Calculated properties

SnBe2GeAs4 in No. 82, Li-on-Be substitution (Li_Be) by a hydrogen-like model (on r²SCAN's band mass) (remark: a hydrogen-like estimate) -> defect's deepest level, from the nearer band edge 0.03 eV, dopant acceptor level above the valence-band top 0.03 eV
h-BN in No. 194, Be-on-B substitution (Be_B) by r²SCAN+rVV10, against HSE06's band edges -> defect's deepest level, from the nearer band edge 1.25 eV, defect's acceptor level, above the valence-band top 1.25 eV, defect's classical barrier to capture 12.43 eV, peak energy of the acceptor's emission 3.96 eV
BiS2 in No. 12, Pb-on-Bi substitution (Pb_Bi) by r²SCAN+rVV10, against HSE06's band edges -> defect's deepest level, from the nearer band edge 0.15 eV, defect's donor level, below the conduction-band bottom 1.55 eV, dopant acceptor level above the valence-band top 0.15 eV
Bi10Ca2O17 in No. 1, interstitial Cu (Cu_i) by r²SCAN+rVV10, against HSE06's band edges -> defect's deepest level, from the nearer band edge 1.47 eV, defect's donor level, below the conduction-band bottom 0.75 eV, defect's acceptor level, above the valence-band top 2.72 eV
PtS2 in No. 164, interstitial H (H_i) by r²SCAN+rVV10, against HSE06's band edges (remark: relaxed again to a c axis 8% longer than its try's) -> defect's deepest level, from the nearer band edge 0.35 eV, defect's donor level, below the conduction-band bottom 0.35 eV, defect's acceptor level, above the valence-band top 0.87 eV, formation energy of interstitial H⁺ at the valence-band top 0.84 eV
Bi4Cu3La3 in No. 220, interstitial Al (Al_i) by r²SCAN+rVV10, against HSE06's band edges -> defect's deepest level, from the nearer band edge 0.25 eV
RhSbTe in No. 198, interstitial H (H_i) by a hydrogen-like model (on r²SCAN+rVV10's band mass) (remark: a hydrogen-like estimate) -> defect's deepest level, from the nearer band edge 0.03 eV, defect's donor level, below the conduction-band bottom 0.03 eV
VPrO4 in No. 14, interstitial H (H_i) by r²SCAN+rVV10, against HSE06's band edges (remark: 4f levels left out) -> defect's deepest level, from the nearer band edge 1.32 eV, defect's donor level, below the conduction-band bottom 1.32 eV, defect's acceptor level, above the valence-band top 4.75 eV, formation energy of interstitial H⁺ at the valence-band top -2.31 eV
HfCu2Se3 in No. 12, interstitial H (H_i) by r²SCAN+rVV10, against HSE06's band edges -> defect's deepest level, from the nearer band edge 0.40 eV, defect's donor level, below the conduction-band bottom 0.40 eV, defect's acceptor level, above the valence-band top 0.80 eV, formation energy of interstitial H⁺ at the valence-band top 1.08 eV
spinel Mg2GeO4, interstitial Au (Au_i) by r²SCAN, against HSE06's band edges -> defect's deepest level, from the nearer band edge 1.42 eV
Ca2Al2Sn2O9 in Pbcn, interstitial F by r²SCAN, against HSE06's band edges -> defect's deepest level, from the nearer band edge 2.27 eV, defect's acceptor level, above the valence-band top 2.57 eV
Ga3InN4 in Cm, Tc dopant on a Ga site by r²SCAN, against HSE06's band edges -> defect's deepest level, from the nearer band edge 0.58 eV
TeS2 in No. 166, interstitial Ni (Ni_i) by r²SCAN+rVV10, against HSE06's band edges -> defect's deepest level, from the nearer band edge 0.35 eV
In3AlP4 in P-43m, Zn on In's site by a hydrogen-like model (on r²SCAN's band mass) (remark: a hydrogen-like estimate) -> defect's deepest level, from the nearer band edge 0.08 eV, defect's acceptor level, above the valence-band top 0.08 eV
Ga2Zn2O5 in No. 160, interstitial Co (Co_i) by r²SCAN, against HSE06's band edges -> defect's deepest level, from the nearer band edge 1.14 eV
BiGa2P in No. 122, Be-on-Ga substitution (Be_Ga) by a hydrogen-like model (on r²SCAN's band mass) (remark: a hydrogen-like estimate) -> defect's deepest level, from the nearer band edge 0.01 eV, Be's acceptor level above the valence-band top 0.01 eV
InMg2AgTe4 in No. 121, Sb-on-Te substitution (Sb_Te) by r²SCAN+rVV10, against HSE06's band edges -> defect's deepest level, from the nearer band edge 0.94 eV, defect's acceptor level, above the valence-band top 0.94 eV, defect's classical barrier to capture 0.92 eV, peak energy of the acceptor's emission 0.90 eV
NbSe2Br2 in No. 2, interstitial H (H_i) by r²SCAN+rVV10, against HSE06's band edges -> defect's deepest level, from the nearer band edge 0.80 eV, defect's donor level, below the conduction-band bottom 1.58 eV, defect's acceptor level, above the valence-band top 0.80 eV, formation energy of interstitial H⁺ at the valence-band top 1.38 eV
Sn2Ba3S7 in No. 14, K-on-Ba substitution (K_Ba) by r²SCAN+rVV10, against HSE06's band edges -> defect's deepest level, from the nearer band edge 0.75 eV, defect's donor level, below the conduction-band bottom 2.67 eV, defect's acceptor level, above the valence-band top 0.75 eV
Bi4SiSe7 in No. 164, interstitial H (H_i) by a hydrogen-like model (on r²SCAN+rVV10's band mass) (remark: a hydrogen-like estimate) -> defect's deepest level, from the nearer band edge 0.00 eV, defect's donor level, below the conduction-band bottom 0.00 eV
GeAs4Se7 in No. 164, Zr-on-As substitution (Zr_As) by r²SCAN+rVV10, against HSE06's band edges -> defect's deepest level, from the nearer band edge 0.31 eV, Zr's donor level below the conduction-band bottom 0.31 eV, defect's acceptor level, above the valence-band top 0.43 eV
Ga2SrO4 in No. 14, Cd-on-Ga substitution (Cd_Ga) by r²SCAN, against HSE06's band edges -> defect's deepest level, from the nearer band edge 2.08 eV, height of Cd's acceptor level above the valence-band top 2.08 eV